Zn$_3$Al$_2$Se$_6$ (space group R3) by GGA-PBEsol -> orientationally averaged electronic relative permittivity ε$_r$,∞ 6.713, n$_∞$ (orientational average) 2.591, birefringence n$_∥$ − n$_⊥$ relative to the optic axis 0.039
CsKPbF6 (space group P3m1), -3% biaxial strain in the (0001) plane by r²SCAN -> orientationally averaged electronic relative permittivity ε$_r$,∞ 2.308, n$_∞$ (orientational average) 1.519, birefringence n$_∥$ − n$_⊥$ relative to the optic axis -0.018
Fr2NbSeICl4 (space group I4mm) by r²SCAN -> orientationally averaged electronic relative permittivity ε$_r$,∞ 3.427, n$_∞$ (orientational average) 1.851
Sr$_2$La$_2$O$_2$Te$_3$ (space group C2/m) by GGA-PBEsol (remark: doubtful) -> orientationally averaged electronic relative permittivity ε$_r$,∞ 7.050, n$_∞$ (orientational average) 2.655
BaCaMgTe$_3$ (space group Cmcm), -3% biaxial strain in the (100) plane by GGA-PBEsol (remark: doubtful) -> orientationally averaged electronic relative permittivity ε$_r$,∞ 7.245, n$_∞$ (orientational average) 2.692
AlGaSb$_2$O$_8$ (space group P2) by r²SCAN -> orientationally averaged electronic relative permittivity ε$_r$,∞ 3.954, n$_∞$ (orientational average) 1.988
Cs$_3$Rb$_3$Au$_2$Br$_4$ (space group C2/m) by GGA-PBEsol -> orientationally averaged electronic relative permittivity ε$_r$,∞ 3.014, n$_∞$ (orientational average) 1.736
Al3GaInAs5 (space group #44), on the lattice of InGaAl3P5 by GGA-PBEsol (remark: doubtful) -> orientationally averaged electronic relative permittivity ε$_r$,∞ 10.24, n$_∞$ (orientational average) 3.200
Al$_3$As$_2$Sb (space group Imm2) by GGA-PBEsol (remark: doubtful) -> orientationally averaged electronic relative permittivity ε$_r$,∞ 10.59, orientation-averaged phonon thermal conductivity at 300 K 34.70 W/(m K), average κ$_L$ at 300 K (isotopically pure) 35.17 W/(m K), n$_∞$ (orientational average) 3.254
Cs$_2$K$_2$TiTe$_4$ (space group C222) by r²SCAN -> orientationally averaged electronic relative permittivity ε$_r$,∞ 3.239, n$_∞$ (orientational average) 1.800
MgZnHfTiN4 (space group P2/m), +1.2% biaxial strain in the (001) plane by r²SCAN (remark: doubtful) -> orientationally averaged electronic relative permittivity ε$_r$,∞ 9.561, n$_∞$ (orientational average) 3.092
orthorhombic Zn4SSeTe2 (space group #38) by GGA-PBEsol (remark: doubtful) -> orientationally averaged electronic relative permittivity ε$_r$,∞ 8.128, n$_∞$ (orientational average) 2.851